Relaxed structures from a DFT study of these cases:
- bis(cyclopentadienyl)ruthenium adsorbed on hydroxylated wurtzite ZnO(0001), with 5.6 bridging OH per nm²
- the reaction RuCp2 → Ru(C5H5)* + C5H5* (RuCp2 = bis(cyclopentadienyl)ruthenium) on hydroxylated wurtzite ZnO(0001), with 5.6 bridging OH per nm²
- the reaction O-H* + RuCp2 → O-Ru(C5H5)* + CpH (RuCp2 = bis(cyclopentadienyl)ruthenium) on hydroxylated wurtzite ZnO(0001), with 5.6 bridging OH per nm²

They can include metastable forms and reference structures, such as a clean host or a free molecule. Learned potentials proposed many of the starting structures, and made any amorphous part.

A slab (C10H22O54RuZn48), relaxed in r2SCAN+rVV10 with the first 54 atoms held:
135
Lattice="11.174 0 0 -5.587 9.677 0 0 0 32.5" pbc="T T F"
H 0.863 1.576 6
H 6.45 1.576 6
H 0.863 4.802 6
H 6.45 4.802 6
H 0.863 8.027 6
H 6.45 8.027 6
O 0.86 1.577 6.964
O 6.447 1.577 6.964
O 3.672 3.197 6.997
O 9.259 3.197 6.997
O 0.86 4.803 6.964
O 6.447 4.803 6.964
O -1.915 6.423 6.997
O 3.672 6.423 6.997
O 0.86 8.028 6.964
O 6.447 8.029 6.964
O -1.915 9.648 6.997
O 3.672 9.648 6.997
Zn 4.475 1.585 7.592
Zn 10.062 1.585 7.592
Zn 1.898 3.19 7.626
Zn 7.486 3.19 7.626
Zn -1.112 4.81 7.592
Zn 4.475 4.81 7.592
Zn -3.688 6.416 7.626
Zn 1.898 6.416 7.626
Zn -1.112 8.036 7.592
Zn 4.475 8.036 7.592
Zn -3.688 9.642 7.626
Zn 1.898 9.642 7.626
O 4.606 1.587 9.586
O 10.193 1.587 9.586
O 1.752 3.179 9.559
O 7.339 3.179 9.559
O -0.981 4.812 9.586
O 4.606 4.812 9.586
O 1.752 6.405 9.559
O 7.339 6.405 9.559
O -0.981 8.038 9.586
O 4.606 8.038 9.586
O -3.836 9.63 9.559
O 1.752 9.63 9.559
Zn 3.638 3.2 10.166
Zn 9.225 3.2 10.166
Zn -1.949 6.425 10.166
Zn 3.638 6.425 10.166
Zn -1.949 9.651 10.166
Zn 3.638 9.651 10.166
Zn 0.864 1.565 10.272
Zn 6.451 1.565 10.272
Zn 0.864 4.791 10.272
Zn 6.451 4.79 10.272
Zn 0.864 8.016 10.272
Zn 6.451 8.016 10.272
O 3.579 3.2 12.124
O 9.166 3.194 12.127
O -2 6.419 12.128
O 3.581 6.419 12.129
O -2.008 9.643 12.127
O 3.58 9.638 12.124
O 0.891 1.575 12.229
O 6.477 1.575 12.229
O 0.887 4.802 12.23
O 6.474 4.801 12.231
O 0.887 8.025 12.23
O 6.474 8.025 12.231
Zn 4.556 1.585 12.66
Zn 10.143 1.576 12.659
Zn -1.028 4.804 12.678
Zn 4.557 4.808 12.682
Zn -1.028 8.033 12.679
Zn 4.557 8.03 12.682
Zn 1.78 3.189 12.959
Zn 7.365 3.189 12.96
Zn 1.78 6.414 12.962
Zn 7.372 6.413 12.954
Zn -3.809 9.638 12.96
Zn 1.78 9.638 12.959
O 4.531 1.594 14.58
O 10.118 1.565 14.58
O -1.049 4.795 14.606
O 4.538 4.808 14.61
O -1.049 8.04 14.607
O 4.538 8.028 14.61
O 1.793 3.192 14.966
O 7.381 3.197 14.974
O 1.797 6.416 14.973
O 7.402 6.415 14.959
O -3.793 9.633 14.975
O 1.794 9.638 14.964
Zn 3.707 3.195 15.311
Zn 9.306 3.172 15.286
Zn -1.856 6.417 15.307
Zn 3.714 6.418 15.315
Zn 3.708 9.641 15.311
Zn -1.867 9.664 15.285
Zn 0.666 1.571 15.566
Zn 6.254 1.584 15.566
Zn 0.676 4.801 15.577
Zn 6.268 4.814 15.564
Zn 0.678 8.031 15.576
Zn 6.269 8.018 15.563
O 5.279 0.005 16.687
O -0.31 3.156 16.688
O 5.249 3.18 16.703
O -0.307 6.417 16.701
O 5.303 6.419 16.693
O 5.248 9.659 16.703
H -2.649 4.603 17.422
H -2.638 8.234 17.417
H 5.098 0.083 17.627
H 10.687 0.102 17.645
H -0.491 3.083 17.628
H 5.103 3.068 17.646
H -0.556 6.417 17.633
H 5.241 6.423 17.652
C 8.426 4.61 18.498
C -2.737 8.231 18.494
H 6.216 4.617 18.798
H 6.226 8.238 18.79
H -0.615 4.61 19.194
C 7.203 4.618 19.234
C -3.961 8.232 19.228
H -0.605 8.223 19.191
C -1.667 4.61 19.437
C -1.658 8.228 19.433
Ru -2.842 6.422 19.702
C 7.524 4.622 20.626
C -3.642 8.229 20.62
C -2.218 8.227 20.748
C -2.227 4.617 20.752
H 6.817 4.626 21.44
H -4.35 8.232 21.434
H -1.671 4.615 21.677
H -1.664 8.23 21.674

A slab (C10H22O54RuZn48), relaxed in r2SCAN+rVV10 with the first 54 atoms held:
135
Lattice="11.174 0 0 -5.587 9.677 0 0 0 32.5" pbc="T T F"
H 0.863 1.576 6
H 6.45 1.576 6
H 0.863 4.802 6
H 6.45 4.802 6
H 0.863 8.027 6
H 6.45 8.027 6
O 0.86 1.577 6.964
O 6.447 1.577 6.964
O 3.672 3.197 6.997
O 9.259 3.197 6.997
O 0.86 4.803 6.964
O 6.447 4.803 6.964
O -1.915 6.423 6.997
O 3.672 6.423 6.997
O 0.86 8.028 6.964
O 6.447 8.029 6.964
O -1.915 9.648 6.997
O 3.672 9.648 6.997
Zn 4.475 1.585 7.592
Zn 10.062 1.585 7.592
Zn 1.898 3.19 7.626
Zn 7.486 3.19 7.626
Zn -1.112 4.81 7.592
Zn 4.475 4.81 7.592
Zn -3.688 6.416 7.626
Zn 1.898 6.416 7.626
Zn -1.112 8.036 7.592
Zn 4.475 8.036 7.592
Zn -3.688 9.642 7.626
Zn 1.898 9.642 7.626
O 4.606 1.587 9.586
O 10.193 1.587 9.586
O 1.752 3.179 9.559
O 7.339 3.179 9.559
O -0.981 4.812 9.586
O 4.606 4.812 9.586
O 1.752 6.405 9.559
O 7.339 6.405 9.559
O -0.981 8.038 9.586
O 4.606 8.038 9.586
O -3.836 9.63 9.559
O 1.752 9.63 9.559
Zn 3.638 3.2 10.166
Zn 9.225 3.2 10.166
Zn -1.949 6.425 10.166
Zn 3.638 6.425 10.166
Zn -1.949 9.651 10.166
Zn 3.638 9.651 10.166
Zn 0.864 1.565 10.272
Zn 6.451 1.565 10.272
Zn 0.864 4.791 10.272
Zn 6.451 4.79 10.272
Zn 0.864 8.016 10.272
Zn 6.451 8.016 10.272
O 9.184 0 12.132
O 3.574 3.204 12.128
O 9.192 3.171 12.138
O -1.957 6.379 12.134
O 3.602 6.452 12.127
O -2.014 9.633 12.129
O 6.44 1.573 12.211
O 0.891 4.823 12.235
O 6.458 4.788 12.213
O 0.881 8.037 12.214
O 6.489 8.007 12.235
O 0.87 1.574 12.262
Zn 4.537 1.58 12.679
Zn -1.012 4.762 12.742
Zn 4.547 4.82 12.672
Zn -1.026 8.027 12.679
Zn 4.561 8.071 12.688
Zn 10.135 1.578 12.815
Zn 1.772 3.206 12.943
Zn 7.37 3.17 12.91
Zn 1.795 6.445 12.932
Zn 7.401 6.373 12.891
Zn -3.809 9.632 12.945
Zn 1.782 9.652 12.927
O 4.438 1.582 14.604
O 4.502 4.864 14.6
O -1.067 8.01 14.603
O 4.602 8.138 14.618
O -0.988 4.679 14.691
O 10.138 1.581 14.77
O 7.323 0.005 14.885
O 7.34 3.163 14.869
O 7.46 6.304 14.892
O 1.851 6.512 14.928
O 1.778 3.264 14.962
O -3.818 9.576 14.997
Zn 3.704 3.232 15.302
Zn -1.807 6.357 15.298
Zn 3.761 6.525 15.286
Zn -1.882 9.615 15.34
Zn 9.223 3.156 15.42
Zn 6.377 7.887 15.378
Zn 0.808 1.59 15.506
Zn 6.216 1.586 15.511
Zn 6.259 4.759 15.51
Zn 0.782 4.925 15.548
Zn 3.615 9.647 15.482
Zn 0.686 8.096 15.565
O 5.292 3.233 16.638
O -0.26 6.437 16.642
O 5.376 6.509 16.652
O -0.323 9.662 16.681
H 8.233 4.598 17.067
H 2.87 4.967 17.113
H 7.778 1.899 17.298
O 4.031 9.407 17.325
O 0.329 1.805 17.365
H 4.459 8.551 17.421
H -0.424 1.197 17.545
H 5.26 3.267 17.598
H -0.336 6.125 17.551
H 5.335 6.462 17.612
H -0.398 9.639 17.638
C 8.762 3.882 17.691
C 8.404 2.525 17.92
C 2.453 4.594 18.04
H 3.234 2.498 18.141
Ru 0.565 3.562 18.435
C 2.705 3.316 18.609
C -1.552 4.296 18.767
H 1.363 6.392 18.833
C 1.655 5.36 18.963
C 9.043 2.081 19.073
H -1.48 5.325 19.099
H 9.028 1.063 19.427
C -1.383 3.154 19.618
C 2.036 3.266 19.877
C 1.417 4.549 20.105
H 2.024 2.424 20.552
H -1.003 3.178 20.63
H 0.855 4.835 20.981

A slab (C10H22O54RuZn48), relaxed in r2SCAN+rVV10 with the first 54 atoms held:
135
Lattice="11.174 0 0 -5.587 9.677 0 0 0 32.5" pbc="T T F"
H 0.863 1.576 6
H 6.45 1.576 6
H 0.863 4.802 6
H 6.45 4.802 6
H 0.863 8.027 6
H 6.45 8.027 6
O 0.86 1.577 6.964
O 6.447 1.577 6.964
O 3.672 3.197 6.997
O 9.259 3.197 6.997
O 0.86 4.803 6.964
O 6.447 4.803 6.964
O -1.915 6.423 6.997
O 3.672 6.423 6.997
O 0.86 8.028 6.964
O 6.447 8.029 6.964
O -1.915 9.648 6.997
O 3.672 9.648 6.997
Zn 4.475 1.585 7.592
Zn 10.062 1.585 7.592
Zn 1.898 3.19 7.626
Zn 7.486 3.19 7.626
Zn -1.112 4.81 7.592
Zn 4.475 4.81 7.592
Zn -3.688 6.416 7.626
Zn 1.898 6.416 7.626
Zn -1.112 8.036 7.592
Zn 4.475 8.036 7.592
Zn -3.688 9.642 7.626
Zn 1.898 9.642 7.626
O 4.606 1.587 9.586
O 10.193 1.587 9.586
O 1.752 3.179 9.559
O 7.339 3.179 9.559
O -0.981 4.812 9.586
O 4.606 4.812 9.586
O 1.752 6.405 9.559
O 7.339 6.405 9.559
O -0.981 8.038 9.586
O 4.606 8.038 9.586
O -3.836 9.63 9.559
O 1.752 9.63 9.559
Zn 3.638 3.2 10.166
Zn 9.225 3.2 10.166
Zn -1.949 6.425 10.166
Zn 3.638 6.425 10.166
Zn -1.949 9.651 10.166
Zn 3.638 9.651 10.166
Zn 0.864 1.565 10.272
Zn 6.451 1.565 10.272
Zn 0.864 4.791 10.272
Zn 6.451 4.79 10.272
Zn 0.864 8.016 10.272
Zn 6.451 8.016 10.272
O 3.579 3.187 12.127
O 9.165 3.196 12.127
O -2.004 6.419 12.126
O 3.583 6.415 12.127
O -2.009 9.643 12.129
O 3.579 9.651 12.126
O 0.89 1.574 12.231
O 6.471 1.577 12.232
O 0.886 4.798 12.229
O 6.478 4.799 12.228
O 0.886 8.027 12.229
O 6.477 8.027 12.23
Zn 4.555 1.576 12.681
Zn 10.146 1.586 12.669
Zn -1.031 4.807 12.679
Zn 4.56 4.798 12.664
Zn -1.031 8.032 12.68
Zn 4.557 8.035 12.658
Zn 1.779 3.188 12.962
Zn 7.366 3.187 12.964
Zn 1.776 6.413 12.954
Zn 7.369 6.413 12.956
Zn -3.808 9.639 12.967
Zn 1.775 9.639 12.958
O 4.532 1.569 14.609
O 10.131 1.596 14.596
O -1.053 4.809 14.605
O 4.546 4.784 14.59
O -1.054 8.03 14.605
O 4.529 8.042 14.583
O 1.799 3.194 14.972
O 7.383 3.186 14.977
O 1.805 6.414 14.957
O 7.385 6.413 14.96
O -3.799 9.641 14.983
O 1.797 9.642 14.966
Zn 3.714 3.185 15.309
Zn 9.302 3.199 15.311
Zn -1.877 6.42 15.315
Zn 3.731 6.407 15.253
Zn -1.877 9.636 15.318
Zn 3.717 9.663 15.275
Zn 0.674 1.583 15.581
Zn 6.26 1.572 15.572
Zn 0.676 4.812 15.568
Zn 6.264 4.803 15.577
Zn 0.675 8.023 15.582
Zn 6.25 8.023 15.564
O -0.307 3.193 16.703
O 5.265 3.193 16.708
O -0.312 6.417 16.692
O 5.287 6.419 16.667
O -0.309 9.638 16.704
O 5.242 9.643 16.705
H 3.078 8.107 17.207
H 5.055 6.496 17.601
H 5.036 9.587 17.643
H -0.442 3.195 17.654
H 5.123 3.189 17.658
H -0.372 6.44 17.651
H -0.416 9.591 17.658
H 2.774 5.518 17.908
C 2.629 7.744 18.12
C 2.485 6.375 18.5
H 6.386 8.16 18.786
C 2.113 8.556 19.174
H 2.074 9.635 19.176
H 6.085 5.59 19.513
C 5.929 7.814 19.701
C 1.878 6.341 19.793
Ru 3.792 7.381 19.931
C 5.765 6.448 20.086
C 1.65 7.689 20.21
H 1.632 5.452 20.354
C 5.389 8.632 20.741
H 10.956 0.033 20.753
H 1.201 7.995 21.143
C 5.126 6.421 21.363
C 4.895 7.771 21.769
H 4.871 5.537 21.926
H 4.433 8.085 22.692

A slab (C10H22O54RuZn48), relaxed in r2SCAN+rVV10 with the first 54 atoms held:
135
Lattice="11.174 0 0 -5.587 9.677 0 0 0 32.5" pbc="T T F"
H 0.863 1.576 6
H 6.45 1.576 6
H 0.863 4.802 6
H 6.45 4.802 6
H 0.863 8.027 6
H 6.45 8.027 6
O 0.86 1.577 6.964
O 6.447 1.577 6.964
O 3.672 3.197 6.997
O 9.259 3.197 6.997
O 0.86 4.803 6.964
O 6.447 4.803 6.964
O -1.915 6.423 6.997
O 3.672 6.423 6.997
O 0.86 8.028 6.964
O 6.447 8.029 6.964
O -1.915 9.648 6.997
O 3.672 9.648 6.997
Zn 4.475 1.585 7.592
Zn 10.062 1.585 7.592
Zn 1.898 3.19 7.626
Zn 7.486 3.19 7.626
Zn -1.112 4.81 7.592
Zn 4.475 4.81 7.592
Zn -3.688 6.416 7.626
Zn 1.898 6.416 7.626
Zn -1.112 8.036 7.592
Zn 4.475 8.036 7.592
Zn -3.688 9.642 7.626
Zn 1.898 9.642 7.626
O 4.606 1.587 9.586
O 10.193 1.587 9.586
O 1.752 3.179 9.559
O 7.339 3.179 9.559
O -0.981 4.812 9.586
O 4.606 4.812 9.586
O 1.752 6.405 9.559
O 7.339 6.405 9.559
O -0.981 8.038 9.586
O 4.606 8.038 9.586
O -3.836 9.63 9.559
O 1.752 9.63 9.559
Zn 3.638 3.2 10.166
Zn 9.225 3.2 10.166
Zn -1.949 6.425 10.166
Zn 3.638 6.425 10.166
Zn -1.949 9.651 10.166
Zn 3.638 9.651 10.166
Zn 0.864 1.565 10.272
Zn 6.451 1.565 10.272
Zn 0.864 4.791 10.272
Zn 6.451 4.79 10.272
Zn 0.864 8.016 10.272
Zn 6.451 8.016 10.272
O 3.578 3.197 12.127
O 9.165 3.188 12.127
O -2.004 6.416 12.128
O 3.583 6.42 12.125
O 3.578 9.643 12.129
O -2.008 9.65 12.127
O 0.884 1.577 12.232
O 6.477 1.573 12.231
O 0.89 4.799 12.228
O 6.473 4.797 12.229
O 0.889 8.027 12.23
O 6.473 8.027 12.228
Zn 4.559 1.587 12.668
Zn 10.141 1.577 12.681
Zn -1.028 4.798 12.665
Zn 4.556 4.808 12.677
Zn -1.03 8.035 12.661
Zn 4.556 8.032 12.679
Zn 1.779 3.188 12.963
Zn 7.365 3.187 12.964
Zn 1.782 6.412 12.955
Zn 7.362 6.413 12.954
Zn -3.812 9.639 12.958
Zn 1.779 9.639 12.966
O 4.544 1.6 14.595
O 10.117 1.569 14.608
O -1.042 4.784 14.592
O 4.534 4.81 14.603
O -1.058 8.043 14.588
O 4.535 8.029 14.604
O 1.796 3.188 14.976
O 7.383 3.191 14.975
O 1.798 6.412 14.958
O 7.392 6.414 14.957
O -3.791 9.644 14.967
O 1.788 9.638 14.981
Zn 3.714 3.202 15.311
Zn 9.3 3.183 15.31
Zn -1.857 6.407 15.252
Zn 3.71 6.42 15.313
Zn 3.709 9.634 15.317
Zn -1.87 9.667 15.274
Zn 0.672 1.573 15.571
Zn 6.258 1.581 15.583
Zn 0.678 4.803 15.576
Zn 6.262 4.813 15.569
Zn 0.666 8.021 15.563
Zn 6.261 8.023 15.583
O -0.323 3.191 16.707
O 5.275 3.198 16.704
O -0.294 6.421 16.67
O 5.274 6.416 16.691
O 5.274 9.636 16.703
O -0.341 9.653 16.704
H -2.479 8.085 17.185
H -0.52 6.495 17.605
H -0.545 9.621 17.643
H -0.463 3.18 17.658
H 5.138 3.212 17.655
H 5.217 6.439 17.65
H 5.165 9.58 17.656
H -2.793 5.503 17.911
C -2.963 7.732 18.085
C -3.111 6.366 18.479
H 0.749 8.166 18.844
C -3.525 8.555 19.106
H -3.571 9.634 19.091
H 0.437 5.613 19.631
C 7.408 6.346 19.748
C 0.268 7.841 19.755
Ru -1.868 7.404 19.938
C -4.021 7.699 20.137
C 0.099 6.484 20.172
H 7.149 5.465 20.314
H 5.259 0.086 20.739
C -0.302 8.684 20.758
H -4.506 8.015 21.048
C -0.573 6.49 21.433
C -0.821 7.849 21.795
H -0.843 5.62 22.011
H -1.311 8.186 22.695

A slab (C10H22O54RuZn48), relaxed in r2SCAN+rVV10 with the first 54 atoms held:
135
Lattice="11.174 0 0 -5.587 9.677 0 0 0 32.5" pbc="T T F"
H 0.863 1.576 6
H 6.45 1.576 6
H 0.863 4.802 6
H 6.45 4.802 6
H 0.863 8.027 6
H 6.45 8.027 6
O 0.86 1.577 6.964
O 6.447 1.577 6.964
O 3.672 3.197 6.997
O 9.259 3.197 6.997
O 0.86 4.803 6.964
O 6.447 4.803 6.964
O -1.915 6.423 6.997
O 3.672 6.423 6.997
O 0.86 8.028 6.964
O 6.447 8.029 6.964
O -1.915 9.648 6.997
O 3.672 9.648 6.997
Zn 4.475 1.585 7.592
Zn 10.062 1.585 7.592
Zn 1.898 3.19 7.626
Zn 7.486 3.19 7.626
Zn -1.112 4.81 7.592
Zn 4.475 4.81 7.592
Zn -3.688 6.416 7.626
Zn 1.898 6.416 7.626
Zn -1.112 8.036 7.592
Zn 4.475 8.036 7.592
Zn -3.688 9.642 7.626
Zn 1.898 9.642 7.626
O 4.606 1.587 9.586
O 10.193 1.587 9.586
O 1.752 3.179 9.559
O 7.339 3.179 9.559
O -0.981 4.812 9.586
O 4.606 4.812 9.586
O 1.752 6.405 9.559
O 7.339 6.405 9.559
O -0.981 8.038 9.586
O 4.606 8.038 9.586
O -3.836 9.63 9.559
O 1.752 9.63 9.559
Zn 3.638 3.2 10.166
Zn 9.225 3.2 10.166
Zn -1.949 6.425 10.166
Zn 3.638 6.425 10.166
Zn -1.949 9.651 10.166
Zn 3.638 9.651 10.166
Zn 0.864 1.565 10.272
Zn 6.451 1.565 10.272
Zn 0.864 4.791 10.272
Zn 6.451 4.79 10.272
Zn 0.864 8.016 10.272
Zn 6.451 8.016 10.272
O 3.579 3.194 12.128
O 9.166 3.187 12.127
O -2.005 6.423 12.127
O 3.581 6.417 12.127
O -2.007 9.649 12.127
O 3.579 9.64 12.127
O 0.891 1.575 12.23
O 6.472 1.572 12.231
O 0.889 4.799 12.23
O 6.473 4.8 12.229
O 0.891 8.026 12.229
O 6.472 8.028 12.23
Zn 4.555 1.584 12.68
Zn 10.147 1.574 12.666
Zn -1.031 4.805 12.66
Zn 4.556 4.806 12.68
Zn -1.026 8.039 12.665
Zn 4.555 8.029 12.679
Zn 1.779 3.187 12.965
Zn 7.362 3.187 12.958
Zn 1.781 6.413 12.959
Zn 7.363 6.413 12.955
Zn -3.807 9.638 12.961
Zn 1.779 9.639 12.963
O 4.532 1.59 14.607
O 10.134 1.56 14.593
O -1.064 4.801 14.585
O 4.533 4.805 14.605
O 4.534 8.023 14.606
O -1.038 8.052 14.591
O 1.788 3.188 14.979
O 7.385 3.187 14.965
O 1.795 6.415 14.966
O 7.39 6.417 14.96
O -3.787 9.636 14.972
O 1.799 9.643 14.974
Zn 3.708 3.199 15.318
Zn 9.307 3.169 15.27
Zn -1.861 6.437 15.261
Zn 3.709 6.414 15.316
Zn 3.716 9.635 15.31
Zn -1.871 9.652 15.309
Zn 0.675 1.57 15.58
Zn 6.261 1.582 15.57
Zn 0.658 4.806 15.562
Zn 6.26 4.806 15.585
Zn 0.678 8.031 15.58
Zn 6.264 8.019 15.568
O -0.339 3.192 16.696
O 5.273 3.199 16.702
O -0.312 6.422 16.679
O 5.276 6.417 16.696
O -0.314 9.649 16.705
O 5.28 9.644 16.702
H -2.465 4.765 17.113
H -0.558 3.28 17.63
H -0.531 6.337 17.615
H 5.176 3.252 17.657
H 5.207 6.388 17.654
H -0.453 9.659 17.655
H 5.144 9.651 17.653
C 8.245 4.947 18.072
H -2.922 7.181 18.211
H 0.863 4.709 18.668
C -3.15 6.227 18.664
H 7.813 2.88 18.805
C 7.79 3.945 18.98
C 0.387 4.856 19.626
H 0.377 7.084 19.84
Ru -1.774 5.086 19.917
C 7.428 6.016 19.945
C 7.284 4.607 20.141
C 0.125 6.116 20.247
H -0.023 2.766 20.317
C -0.085 3.828 20.499
H 7.135 6.785 20.644
H 6.864 4.129 21.012
C -0.504 5.867 21.505
C -0.634 4.453 21.661
H -0.821 6.614 22.216
H -1.066 3.946 22.51

A slab (C10H22O54RuZn48), relaxed in r2SCAN+rVV10 with the first 54 atoms held:
135
Lattice="11.174 0 0 -5.587 9.677 0 0 0 32.5" pbc="T T F"
H 0.863 1.576 6
H 6.45 1.576 6
H 0.863 4.802 6
H 6.45 4.802 6
H 0.863 8.027 6
H 6.45 8.027 6
O 0.86 1.577 6.964
O 6.447 1.577 6.964
O 3.672 3.197 6.997
O 9.259 3.197 6.997
O 0.86 4.803 6.964
O 6.447 4.803 6.964
O -1.915 6.423 6.997
O 3.672 6.423 6.997
O 0.86 8.028 6.964
O 6.447 8.029 6.964
O -1.915 9.648 6.997
O 3.672 9.648 6.997
Zn 4.475 1.585 7.592
Zn 10.062 1.585 7.592
Zn 1.898 3.19 7.626
Zn 7.486 3.19 7.626
Zn -1.112 4.81 7.592
Zn 4.475 4.81 7.592
Zn -3.688 6.416 7.626
Zn 1.898 6.416 7.626
Zn -1.112 8.036 7.592
Zn 4.475 8.036 7.592
Zn -3.688 9.642 7.626
Zn 1.898 9.642 7.626
O 4.606 1.587 9.586
O 10.193 1.587 9.586
O 1.752 3.179 9.559
O 7.339 3.179 9.559
O -0.981 4.812 9.586
O 4.606 4.812 9.586
O 1.752 6.405 9.559
O 7.339 6.405 9.559
O -0.981 8.038 9.586
O 4.606 8.038 9.586
O -3.836 9.63 9.559
O 1.752 9.63 9.559
Zn 3.638 3.2 10.166
Zn 9.225 3.2 10.166
Zn -1.949 6.425 10.166
Zn 3.638 6.425 10.166
Zn -1.949 9.651 10.166
Zn 3.638 9.651 10.166
Zn 0.864 1.565 10.272
Zn 6.451 1.565 10.272
Zn 0.864 4.791 10.272
Zn 6.451 4.79 10.272
Zn 0.864 8.016 10.272
Zn 6.451 8.016 10.272
O 3.58 3.188 12.127
O 9.166 3.197 12.127
O -2.005 6.42 12.126
O 3.581 6.414 12.127
O -2.008 9.643 12.128
O 3.58 9.65 12.127
O 0.891 1.574 12.23
O 6.472 1.577 12.231
O 0.886 4.798 12.23
O 6.478 4.8 12.229
O 0.886 8.026 12.229
O 6.476 8.027 12.23
Zn 4.555 1.576 12.681
Zn 10.147 1.587 12.667
Zn -1.031 4.809 12.679
Zn 4.56 4.799 12.665
Zn -1.031 8.032 12.68
Zn 4.556 8.033 12.66
Zn 1.78 3.188 12.962
Zn 7.366 3.187 12.963
Zn 1.776 6.413 12.956
Zn 7.368 6.413 12.959
Zn -3.808 9.639 12.965
Zn 1.775 9.639 12.957
O 4.532 1.569 14.608
O 10.135 1.599 14.593
O -1.054 4.812 14.605
O 4.548 4.784 14.591
O -1.053 8.03 14.605
O 4.524 8.036 14.585
O 1.8 3.193 14.972
O 7.385 3.186 14.975
O 1.803 6.413 14.961
O 7.382 6.414 14.965
O -3.798 9.641 14.978
O 1.798 9.643 14.965
Zn 3.716 3.184 15.309
Zn 9.303 3.2 15.31
Zn -1.878 6.422 15.317
Zn 3.727 6.4 15.262
Zn -1.878 9.636 15.317
Zn 3.72 9.666 15.269
Zn 0.676 1.583 15.581
Zn 6.261 1.571 15.571
Zn 0.676 4.811 15.568
Zn 6.265 4.8 15.578
Zn 0.674 8.025 15.585
Zn 6.246 8.024 15.562
O -0.307 3.195 16.702
O 5.272 3.19 16.705
O -0.313 6.419 16.696
O 5.277 6.416 16.677
O -0.311 9.638 16.702
O 5.25 9.645 16.696
H 3.123 8.097 17.128
H 5.054 6.504 17.611
H 5.038 9.567 17.633
H -0.443 3.197 17.653
H 5.132 3.189 17.656
H -0.382 6.452 17.654
H -0.409 9.591 17.657
H 2.672 5.64 18.138
C 2.66 7.879 18.079
C 2.44 6.577 18.624
H 6.45 8.107 18.688
H 7.809 0.24 18.889
C 2.201 8.846 19.023
C 5.974 7.922 19.64
H 5.969 5.688 19.768
C 1.844 6.739 19.912
Ru 3.813 7.676 19.92
C 5.715 6.639 20.212
C 1.696 8.141 20.159
H -0.03 0.306 20.409
H 1.554 5.944 20.582
C 5.499 8.915 20.55
H 1.278 8.585 21.049
C 5.083 6.839 21.478
C 4.95 8.245 21.687
H 4.767 6.064 22.158
H 4.515 8.719 22.553

A slab (H12O54Zn48), relaxed in r2SCAN+rVV10 with the first 54 atoms held:
114
Lattice="11.174 0 0 -5.587 9.677 0 0 0 32.5" pbc="T T F"
H 0.863 1.576 6
H 6.45 1.576 6
H 0.863 4.802 6
H 6.45 4.802 6
H 0.863 8.027 6
H 6.45 8.027 6
O 0.86 1.577 6.964
O 6.447 1.577 6.964
O 3.672 3.197 6.997
O 9.259 3.197 6.997
O 0.86 4.803 6.964
O 6.447 4.803 6.964
O -1.915 6.423 6.997
O 3.672 6.423 6.997
O 0.86 8.028 6.964
O 6.447 8.029 6.964
O -1.915 9.648 6.997
O 3.672 9.648 6.997
Zn 4.475 1.585 7.592
Zn 10.062 1.585 7.592
Zn 1.898 3.19 7.626
Zn 7.486 3.19 7.626
Zn -1.112 4.81 7.592
Zn 4.475 4.81 7.592
Zn -3.688 6.416 7.626
Zn 1.898 6.416 7.626
Zn -1.112 8.036 7.592
Zn 4.475 8.036 7.592
Zn -3.688 9.642 7.626
Zn 1.898 9.642 7.626
O 4.606 1.587 9.586
O 10.193 1.587 9.586
O 1.752 3.179 9.559
O 7.339 3.179 9.559
O -0.981 4.812 9.586
O 4.606 4.812 9.586
O 1.752 6.405 9.559
O 7.339 6.405 9.559
O -0.981 8.038 9.586
O 4.606 8.038 9.586
O -3.836 9.63 9.559
O 1.752 9.63 9.559
Zn 3.638 3.2 10.166
Zn 9.225 3.2 10.166
Zn -1.949 6.425 10.166
Zn 3.638 6.425 10.166
Zn -1.949 9.651 10.166
Zn 3.638 9.651 10.166
Zn 0.864 1.565 10.272
Zn 6.451 1.565 10.272
Zn 0.864 4.791 10.272
Zn 6.451 4.79 10.272
Zn 0.864 8.016 10.272
Zn 6.451 8.016 10.272
O 3.583 3.179 12.126
O 9.174 3.187 12.128
O -1.986 6.408 12.111
O 3.585 6.398 12.139
O -2.016 9.63 12.11
O 3.569 9.636 12.137
O 0.88 1.586 12.231
O 6.479 1.58 12.241
O 0.9 4.802 12.23
O 6.462 4.819 12.241
O 0.905 8.03 12.228
O 6.455 8.051 12.223
Zn 4.546 1.558 12.668
Zn 10.142 1.567 12.686
Zn -1.014 4.799 12.675
Zn 4.539 4.783 12.706
Zn -1.018 8.034 12.66
Zn 4.542 8.023 12.689
Zn 7.375 3.204 12.926
Zn 7.388 6.455 12.895
Zn 1.786 3.189 12.972
Zn 1.777 6.417 12.98
Zn 1.771 9.635 12.984
Zn -3.802 9.655 12.959
O 4.529 1.487 14.579
O 10.088 1.547 14.614
O -1.044 4.775 14.596
O -1.044 7.999 14.561
O 4.506 7.988 14.622
O 4.538 4.711 14.654
O -3.754 6.502 14.894
O 1.81 3.18 14.973
O 7.374 3.267 14.972
O 1.801 6.415 14.984
O -3.805 9.658 14.951
O 1.756 9.668 15.027
Zn 9.311 3.179 15.313
Zn -1.842 6.405 15.292
Zn 3.711 6.355 15.322
Zn 3.69 9.609 15.334
Zn 3.721 3.077 15.377
Zn 6.339 4.927 15.372
Zn -1.894 9.572 15.375
Zn 6.278 1.635 15.451
Zn 6.259 8.061 15.547
Zn 0.668 1.573 15.572
Zn 0.685 4.786 15.588
Zn 0.617 8.024 15.637
O -0.307 3.145 16.693
O -0.317 6.339 16.682
O 5.343 6.309 16.669
O 5.264 9.593 16.699
O 5.074 2.599 16.838
O -0.622 9.241 16.866
H 5.135 0.358 17.385
H 5.366 3.228 17.505
H -0.421 3.155 17.646
H 5.27 6.293 17.627
H -0.464 6.537 17.61
H 5.16 9.57 17.653
